First-principles data

| crystal | symmetry | functional | result |
|---|---|---|---|
| LaIn₂Bi | P4/mmm, tetragonal | r2SCAN+rVV10 | La 5d partial density of states at the Fermi level per eV per La atom 0.50; La 4f partial density of states at the Fermi level per eV per La atom 0.14; In 5s partial density of states at the Fermi level per eV per In atom 0.096; In 5p partial density of states at the Fermi level per eV per In atom 0.32; Bi 6s partial density of states at the Fermi level per eV per Bi atom 0.040; Bi 6p partial density of states at the Fermi level per eV per Bi atom 0.34 |
| L12 MgAg₃ | Pm3̄m, cubic | DFT-r2SCAN | reflectance dip wavelength 480 nm; reflectance R(λ_dip) 50 % |
| Ni₄Pt | I4/m, tetragonal | r2SCAN + SOC | MAE density -4.30 MJ/m³; magnetocrystalline anisotropy energy -0.39 meV per magnetic atom; magnetization due to electron spin 0.70 T |
| La5Y3S8 | R-3m | DFT-r2SCAN | absorptive part of the interband relative permittivity at 0.5 eV 22; absorptive part of the interband relative permittivity at 0.75 eV 7.1; absorptive part of the interband relative permittivity at 1 eV 3.5; absorptive part of the interband relative permittivity at 1.25 eV 2.2; absorptive part of the interband relative permittivity at 1.5 eV 1.8; absorptive part of the interband relative permittivity at 2 eV 2.0 |
| PuO(OH) | P2₁/m, monoclinic | r2SCAN+U | net magnetization 0.00 μB/atom |
| ordered KBr₀.₂₅Cl₀.₇₅ | Cmmm, orthorhombic | r2SCAN+rVV10 | occupation n_3p per K atom 6.0; K 3p-band center vs. VBM (occupied states) -11.18 eV; occupation n_4p per Br atom 5.8; Br 4p-band center vs. VBM (occupied states) -0.36 eV; occupation n_3p per Cl atom 5.8; Cl 3p-band center vs. VBM (occupied states) -0.78 eV |
| Cs₂SrCd₂S₄ | C2/m, monoclinic | DFT-HSE06 | theoretical lowest direct bandgap 2.96 eV; theoretical band gap with SOC 2.94 eV |
| MgAu6In | I4/mmm | DFT-r2SCAN | absolute value of the nuclear quadrupole coupling constant of indium 22.8 MHz; highest pure quadrupole resonance frequency of indium 3.80 MHz |
| Zr3TiIn | Cmcm | DFT-r2SCAN | Zr 4d partial density of states at the Fermi level per eV per Zr atom 1.02; Ti 3d partial density of states at the Fermi level per eV per Ti atom 0.84; In 5s partial density of states at the Fermi level per eV per In atom 0.022; In 5p partial density of states at the Fermi level per eV per In atom 0.29 |
| Sc2RhAl | F-43m | DFT-r2SCAN | V/N 17.1 Å³/atom |
| AgMnScCl6 | P-31c | r2SCAN+U | CBM effective mass 2.80 m_0 |
| Rb₃AcSb₂Se₆ | C2/m, monoclinic | r2SCAN+rVV10 | energy above the ground-state hull 38 meV/atom; cohesive energy 3.55 eV per atom; D_calc 5.15 g/cm3; formation energy per atom including spin-orbit coupling -1.200 eV per atom |